- CH2CH2I on PF3/Ir(111) at a precoverage of 2.9 PF3/nm², A = 1.03 nm²: rev-vdW-DF2 net Bader charge of the adsorbate 0.24 e, change in surface work function after adsorption -0.71 eV, wavenumber of the stiffest harmonic adsorbate mode 3050 cm^-1